Computed values

formula	case	functional	remark	ΔE_diss(0 K) [eV]
gas-phase dissociation Ge(OH)(OiPr) → Ge(OH) + OiPr	-	ωB97M-V//ωB97X-D3(BJ)	not checked against measurements	4.02
dissociation of gaseous Mg(OAc)2 into Mg(OAc) and OAc	-	ωB97M-V//ωB97X-D3(BJ)	not checked against measurements	5.68
dissociation of gaseous YCl3(OH2) into YCl3 and H2O	-	CCSD(T)//ωB97X-D3(BJ)	not checked against measurements	1.20
gas-phase dissociation tBuCOOH → (CH3)3CCO2 + H	parent molecule: pivalic acid	CCSD(T)//ωB97X-D3(BJ)	not checked against measurements	4.64
gas-phase dissociation TaO(OMe)3 → Ta(OMe)3 + O	-	PBE0-D3(BJ)//ωB97X-D3(BJ)	not checked against measurements	7.83
gas-phase dissociation Si(nPr)Cl → Si(nPr) + Cl	-	ωB97M-V//ωB97X-D3(BJ)	not checked against measurements	4.63
the gas-phase dissociation NEt → H2CN + CH3	parent molecule: ethylnitrene	CCSD(T)//ωB97X-D3(BJ)	not checked against measurements	0.89
gas-phase dissociation BCl3(py) → BCl2(py) + Cl	py: pyridine	r2SCAN-D4//ωB97X-D3(BJ)	not checked against measurements	3.53
gas-phase dissociation Ni(CO)(PMe3) → Ni(CO) + PMe3	-	PBE0-D3(BJ)//ωB97X-D3(BJ)	not checked against measurements	1.97
gas-phase dissociation AlMe2(OAc) → AlMe(OAc) + CH3	-	PBE0-D3(BJ)//ωB97X-D3(BJ)	not checked against measurements	3.55
gas-phase dissociation Nb(OEt)2 → Nb(OEt) + OEt	-	ωB97M-V//ωB97X-D3(BJ)	not checked against measurements; a structure keeps a stray imaginary mode	5.09
dissociation of gaseous WOCl4(AsH3) into WOCl4 and AsH3	-	PBE0-D3(BJ)//ωB97X-D3(BJ)	not checked against measurements	0.37
gas-phase dissociation ZrF4(OMe2) → ZrF3(OMe2) + F	-	r2SCAN-D4//ωB97X-D3(BJ)	not checked against measurements	6.76
reaction NbS2(g) → NbS(g) + S(g)	-	B2GP-PLYP-D3(BJ)//ωB97X-D3(BJ)	not checked against measurements	5.20
dissociation of gaseous SiH2(OH) into SiH2 and OH	-	B2GP-PLYP-D3(BJ)//ωB97X-D3(BJ)	not checked against measurements	4.30
gas-phase dissociation RuCpH(CO) → RuCpH + CO	-	PBE0-D3(BJ)//ωB97X-D3(BJ)	not checked against measurements	2.32
reaction SnF2Cl(g) → SnFCl(g) + F(g)	-	CCSD(T)//ωB97X-D3(BJ)	not checked against measurements	2.73
reaction CH3CF2(g) → CH3CF(g) + F(g)	parent molecule: 1,1-difluoroethyl radical	PBE0-D3(BJ)//ωB97X-D3(BJ)	not checked against measurements	4.86
reaction TaO2I(g) → TaOI(g) + O(g)	-	r2SCAN-D4//ωB97X-D3(BJ)	not checked against measurements; a ground state's spin is unsure	7.08
the gas-phase dissociation BeO → Be + O	-	B2GP-PLYP-D3(BJ)//ωB97X-D3(BJ)	not checked against measurements	4.56
reaction AlCl2(NSi2H6)(g) → AlCl(NSi2H6)(g) + Cl(g)	-	CCSD(T)//ωB97X-D3(BJ)	not checked against measurements	5.04
gas-phase dissociation W(CO)4(SMe2) → W(CO)4 + Me2S	-	ωB97M-V//ωB97X-D3(BJ)	not checked against measurements	1.68
the gas-phase dissociation AlH2(SiH3) → AlH2 + SiH3	-	r2SCAN-D4//ωB97X-D3(BJ)	not checked against measurements	2.74
the gas-phase dissociation CH2FBr → CH2Br + F	-	PBE0-D3(BJ)//ωB97X-D3(BJ)	not checked against measurements	4.57